Simulation summary

C5H12N2O [P2_1/c, #14] was studied in r2SCAN+rVV10, where its energy above hull equals 52 meV/atom, its cohesive energy equals 4.27 eV/atom and its density equals 1.24 g/cm³.

CeRh2Si [Cmcm, #63] was studied in DFT-r2SCAN, where its mean Bader basin volume (Ce) equals 19.6 Å³, its mean Bader basin volume (Rh) equals 20.7 Å³ and its mean Bader basin volume (Si) equals 12.0 Å³.

Within r2SCAN+rVV10, Y4GaPTe2 [P2/m, #10] is found to have a formation energy of -1.48 eV/atom.

Within r2SCAN shifted to the HSE06 gap, RbHg(HF2)F4 [P-1, #2] is found to have a calculated onset above band gap of 0.19 eV, an onset of direct absorption at 10 per μm of 3.09 eV, a direct absorption at 589 nm of 0.00 per μm and an efficiency of an ideal solar cell 0.5 μm thick by direct absorption of 6.1 %.